A pair made of Ga at a substitutional site and In at a substitutional site ($\mathrm{Ga_{Si}}$–$\mathrm{In_{Si}}$) in Si (net charge 0 e) was studied in DFT-r2SCAN (remark: such values missed their lab check; one k-point can split like atoms by about 0.3 eV; the frozen core may make Si's shifts 10 to 20% too large), where its initial-state Si 2p core-level binding-energy shift relative to the perfect crystal, averaged over 3 atoms 3.0 Å from the defect center equals -0.16 eV, its initial-state Si 2p core-level binding-energy shift relative to the perfect crystal, averaged over 3 atoms 3.2 Å from the defect center equals -0.29 eV, its initial-state Si 2p core-level binding-energy shift relative to the perfect crystal, averaged over 2 atoms 4.0 Å from the defect center equals -0.04 eV, its initial-state Si 2p BE shift vs. pristine bulk (one atom at 4.8 Å from the defect center, lower-valued of 2 distinct environments there) equals 0.06 eV, its initial-state Si 2p core-level binding energy shift relative to the pristine crystal, averaged over 2 atoms at 4.8 Å from the defect center (higher value of 2 inequivalent site types at that distance) equals 0.12 eV and its initial-state Si 2p core-level binding-energy shift relative to the perfect crystal, averaged over 2 atoms 4.9 Å from the defect center equals 0.10 eV.